1. WSi2 in I4/mmm, antisite disorder, long-range order parameter 0.76, where 1 is ordered and 0 random: LDA on PBEsol geometries DOS at E_F 0.30 states/(eV atom), ΔE per atom with respect to the ideal crystal 0.287 eV per atom
2. Ag in Fm-3m, free-standing 0.78 nm diameter [110] nanowire, 8 atoms per repeat: PBEsol on rescaled r2SCAN geometries DOS at E_F 0.271 states/(eV atom)
3. TiN in Fm-3m, randomly placed C atoms on N sites, 5.8 per 100 lattice sites, or 12% of the N sites: LDA on PBEsol geometries DOS at E_F 0.38 states/(eV atom)
4. TiAl in P4/mmm, #123, randomly placed Ti vacancies, defect-to-lattice-site ratio 5.9:100, corresponding to 12% of the titanium positions: r2SCAN on PBEsol geometries (remark: a cell changed shape, which a film might not allow) DOS at E_F 0.78 states/(eV atom)